## SrHgSn2 (No. 63)
GGA-PBEsol results
D(E) averaged from about 0.2 eV below to about 0.2 eV above E_F: 0.326 states/eV per atom

## L12-ordered Fe3Pt
r2SCAN+rVV10 results
remark: doubtful: the cells may differ in a second way, such as a distortion that only some of them made, so their differences needn't come from the stated change
D(E) averaged from about 0.2 eV below to about 0.2 eV above E_F: 0.957 states/eV per atom

## HfNi2Al5 (No. 139)
SCAN results
D(E) averaged from about 0.2 eV below to about 0.2 eV above E_F: 0.295 states/eV per atom

## AgCo7 (No. 187)
r2SCAN+rVV10 results
D(E) averaged from about 0.2 eV below to about 0.2 eV above E_F: 0.800 states/eV per atom
spin polarization near E_F: -68.88 %
maximum local spin moment: 1.937 μB

## Ca2MgPt4Ge3 (No. 115), -1% (110) biaxial strain
HISS results
D(E) averaged from about 0.2 eV below to about 0.2 eV above E_F: 0.396 states/eV per atom

## Eu2STe (No. 123), +1% strain applied along the [100] axis
GGA-PBEsol results
remark: doubtful: the average over energy may be far from the value at the Fermi level itself, and can even change the other way
D(E) averaged from about 0.2 eV below to about 0.2 eV above E_F: 2.123 states/eV per atom

## InPbSb (No. 186)
TM results
D(E) averaged from about 0.2 eV below to about 0.2 eV above E_F: 0.402 states/eV per atom

## Mn6O (P-31m), -2.25% uniaxial strain along [11-20]
DFT-LDA results
D(E) averaged from about 0.2 eV below to about 0.2 eV above E_F: 1.157 states/eV per atom

## NiPt6In (No. 123), +1% (100) biaxial strain
MGGAC results
D(E) averaged from about 0.2 eV below to about 0.2 eV above E_F: 1.192 states/eV per atom

## Ga3AlN2As2 (Pm), -1% biaxial strain in the (001) plane
GGA-PBEsol results
D(E) averaged from about 0.2 eV below to about 0.2 eV above E_F: 0.060 states/eV per atom
elastic strain energy: 1.828 meV per atom
average in-plane normal stress (+ tensile, − compressive): -1.727 GPa

## Ge2Hg2STe3 (No. 123)
SCAN results
D(E) averaged from about 0.2 eV below to about 0.2 eV above E_F: 0.269 states/eV per atom

## Rb2NbCl6 (No. 225)
AM05 results
D(E) averaged from about 0.2 eV below to about 0.2 eV above E_F: 1.183 states/eV per atom
Voigt–Reuss–Hill shear modulus: 5.94 GPa
Young's modulus (Voigt–Reuss–Hill average): 15.11 GPa
elastic tensor component C11: 16.87 GPa
elastic tensor component C12: 8.07 GPa
elastic tensor component C44: 7.27 GPa